Computed values

Calculations on tetragonal Co5GeSi4 (101) (P4/m) (9.7 Å film) with DFT-PBEsol yield a N(E) within ~0.2 eV of E_F of 0.771 states/eV per atom.
With DFT-r2SCAN, we obtain for a (110)-cut slab of Nb-Rh-Al compound NbRhAl2 (about 8 Å thick (on the ordered crystal's own axes), with Cu for the outermost Al) a N(E) within ~0.2 eV of E_F of 0.815 states/eV per atom.
Calculations on trigonal La3Bi2Se (lanthanum bismuth selenide) (P-3m1) with r2SCAN-L yield a N(E) within ~0.2 eV of E_F of 0.380 states/eV per atom.
Calculations on monoclinic Sc-Fe compound Sc5Fe (100) (C2/m) (15.3 Å film) with MS-PBEl yield a N(E) within ~0.2 eV of E_F of 1.101 states/eV per atom.
With DFT-r2SCAN, we obtain for monoclinic Sc-Ir-Ga compound Sc3Ir2Ga4 (C2/m) a N(E) within ~0.2 eV of E_F of 0.449 states/eV per atom.
Calculations on a (100) film of CaCuP2 (about 10 Å thick (on the ordered crystal's own axes), with La for the outermost Ca) with HSEsol yield a N(E) within ~0.2 eV of E_F of 0.262 states/eV per atom, a spin polarization near the Fermi level of 21.47 % and a largest single-site spin moment (m_max) of 0.053 Bohr magnetons.
Calculations on rhombohedral Sc-Pd-Ni-Zn compound Sc4Pd2NiZn (11-20) (R-3m) (6.9 Å film) with optPBE-vdW yield a N(E) within ~0.2 eV of E_F of 0.856 states/eV per atom.
Calculations on the (001) surface of Cu2Al (Cmcm) (10.6 Å film) with mBEEF yield a N(E) within ~0.2 eV of E_F of 0.269 states/eV per atom.
Calculations on tetragonal Co-Ga compound Co3Ga (100) (I4/mmm) (7.2 Å film) with DFT-r2SCAN yield a N(E) within ~0.2 eV of E_F of 0.505 states/eV per atom, a spin polarization near the Fermi level of -34.37 % and a largest single-site spin moment (m_max) of 1.949 Bohr magnetons.
Calculations on a (11-20)-cut slab of SrNiSi2 (strontium nickel silicide) (about 10 Å thick (on the ordered crystal's own axes), with Pd for the outermost Ni) with DFT-r2SCAN (remark: doubtful) yield a N(E) within ~0.2 eV of E_F of 0.364 states/eV per atom.
With DFT-HSE06, we obtain for Ti4AuZn (P4/mmm) a N(E) within ~0.2 eV of E_F of 0.457 states/eV per atom.
Calculations on monoclinic Rh-Ni-In compound Rh5NiIn6 (001) (P2/m) (20.5 Å film) with DFT-HSE06 yield a N(E) within ~0.2 eV of E_F of 0.318 states/eV per atom.
Calculations on the (100) surface plane of orthorhombic V5Si (vanadium silicide) (Cmmm) (8.1 Å film) with DFT-HSE06 yield a N(E) within ~0.2 eV of E_F of 0.553 states/eV per atom.
With DFT-r2SCAN, we obtain for the (100) surface of LaPtAuAl2 (P4/nmm) (4.4 Å film) a N(E) within ~0.2 eV of E_F of 0.467 states/eV per atom.
With vdW-DF3-opt2, we obtain for tetragonal LaIr2GeSi (I4mm) a N(E) within ~0.2 eV of E_F of 0.372 states/eV per atom.
With DFT (LDA), we obtain for the (110) surface plane of orthorhombic MoCoGe4 (molybdenum cobalt germanide) (Pmc21) (9.5 Å film) a N(E) within ~0.2 eV of E_F of 0.517 states/eV per atom.
With DFT-PBEsol, we obtain for tetragonal Zr2PtSi2 (zirconium platinum silicide) (P4/mbm) a N(E) within ~0.2 eV of E_F of 0.475 states/eV per atom, a G_H of 94.66 GPa, a VRH Young's modulus of 241.2 GPa, a c11 of 295.4 GPa, a c12 of 116.3 GPa and a c13 of 136.9 GPa.
With DFT-r2SCAN, we obtain for the (11-20) surface of CaNiSi2 (P63/mmc) (3.8 Å film) a N(E) within ~0.2 eV of E_F of 0.710 states/eV per atom.
With HISS+SOC, we obtain for a (10-10)-cut slab of MgLaPd2Ge2 (magnesium lanthanum palladium germanide) (about 8 Å thick (on the ordered crystal's own axes), with Pt for the outermost Pd) a N(E) within ~0.2 eV of E_F of 0.328 states/eV per atom.
With HISS, we obtain for tetragonal Sr4Au2N (strontium gold nitride) (I4/mmm) a N(E) within ~0.2 eV of E_F of 0.376 states/eV per atom.
Calculations on Y4ZnGa3 (Imm2) with r2SCAN+rVV10 yield a N(E) within ~0.2 eV of E_F of 0.762 states/eV per atom.
Calculations on a (10-11) film of Ta6Al7 (about 13 Å thick) with DFT-r2SCAN yield a N(E) within ~0.2 eV of E_F of 0.595 states/eV per atom.
Calculations on cubic Ba-Zn compound BaZn (Pm-3m) with DFT-r2SCAN yield a N(E) within ~0.2 eV of E_F of 0.745 states/eV per atom and an average v_F of 6.337 10⁵ m/s.
Calculations on monoclinic Rh-Pt compound Rh2Pt5 (100) (C2/m) (8.6 Å film) with DFT-r2SCAN yield a N(E) within ~0.2 eV of E_F of 1.708 states/eV per atom.
With DFT-r2SCAN, we obtain for the (10-10) surface plane of trigonal LaScPt2Ge2 (lanthanum scandium platinum germanide) (P-3m1) (15.1 Å film) a N(E) within ~0.2 eV of E_F of 0.480 states/eV per atom.
Calculations on the (110) surface of HfTi2C2N (I4mm) (4.4 Å film) with HSE03+SOC yield a N(E) within ~0.2 eV of E_F of 0.226 states/eV per atom.
Calculations on a (100)-cut slab of SrMnSi (strontium manganese silicide) (about 10 Å thick (on the ordered crystal's own axes), with Ba for the outermost Sr) with DFT-r2SCAN yield a N(E) within ~0.2 eV of E_F of 0.636 states/eV per atom, a spin polarization near the Fermi level of 0.17 % and a largest single-site spin moment (m_max) of 3.050 Bohr magnetons.
Calculations on tetragonal Nb-Mo-Ru compound Nb6MoRu (100) (I4/mmm) (11.3 Å film) with DFT-r2SCAN yield a N(E) within ~0.2 eV of E_F of 0.859 states/eV per atom.
With AM05, we obtain for hexagonal Ti2VC (titanium vanadium carbide) (P63/mmc) a N(E) within ~0.2 eV of E_F of 1.105 states/eV per atom.
With mBEEF, we obtain for GeSi3C (R-3m) a N(E) within ~0.2 eV of E_F of 0.043 states/eV per atom.
Calculations on VCrRuGa (F-43m) with DFT-r2SCAN (remark: doubtful) yield a N(E) within ~0.2 eV of E_F of 0.506 states/eV per atom, an average v_F of 2.977 10⁵ m/s, a spin polarization near the Fermi level of -92.82 % and a largest single-site spin moment (m_max) of 2.771 Bohr magnetons.
With DFT-r2SCAN, we obtain for a (001)-cut slab of Ti3SiC (about 12 Å thick (on the ordered crystal's own axes)) a N(E) within ~0.2 eV of E_F of 0.773 states/eV per atom.